First-principles data

[DFT (PBEsol)] HfTiZr2Co2Si6 (Cm): mean distance from the Co site to its 10 nearest neighbours = 2.658 Å
[r²SCAN0] Al6C3N2 (#166): theoretical band gap = 1.27 eV
[DFT (PBEsol)] CaSn2Bi2 (#166), -1% biaxial strain in the (10-10) plane: density of states within about 0.2 eV of the Fermi level = 0.093 states/eV per atom, energy relative to the unstrained cell = 1.217 meV/atom, mean in-plane stress, positive in tension = -0.631 GPa
[r2SCAN meta-GGA] LuSc5Se4Te4 (#2): density = 5.457 g/cm³, mean distance to the nearest neighbour = 2.759 Å, lattice constant a = 7.193 Å, lattice constant b = 7.988 Å, lattice constant c = 7.989 Å, mean distance from the Te site to its 5 nearest neighbours = 2.973 Å